[transition-state theory on rev-vdW-DF2//r2SCAN+rVV10 (no better than guessing on published processes)] clean W(110) vs. a-Si3N4, σ(NH2) = 4.3 nm⁻², σ(NH) = 4.3 nm⁻², initial uptake of HfCl4 after the inhibitor pyrrole (100 Pa; a full layer wherever it stays), 10 Pa precursor partial pressure (remark: this method missed its lab check on sticking probabilities; first steps on ideal surfaces, not a film's selectivity; one patch of a glass that a learned potential made; the slab has a lower form; this approach missed its lab check on selectivity; uptake on Si3N4 is rough; uptake on W(110) may be too low): log10 of the uptake rate ratio of W(110) to Si3N4 at 150 °C = -13.7, log10 of the uptake rate ratio of W(110) to Si3N4 at 250 °C = -12.1, log10 of the uptake rate ratio of W(110) to Si3N4 at 350 °C = -11.0